Ta2TiSi3C6 in P3m1 by HSE06 => calculated E_gap 0.00 eV
AgNCO in #11, 1.5 GPa by evGW@r2SCAN => calculated E_gap 5.86 eV
SbSO in #139 by HSE06 (remark: doubtful) => calculated E_gap 0.35 eV
C18H10S4 in P-1, at 8 GPa by DD-RSH-CAM => calculated E_gap 1.00 eV